## Al2RuMn [P4/mmm, no. 123]
r²SCAN results
magnetic moment: 0.00 μB per atom

## BaO3 [Aea2, no. 41]
r²SCANh results
magnetic moment: 0.00 μB per atom

## Ca5Sb3Cl [P6_3/mcm, no. 193]
r²SCAN+rVV10 results
magnetic moment: 0.00 μB per atom

## AlCoFe6 [P4/mmm, no. 123]
r²SCAN results
magnetic moment: 2.18 μB per atom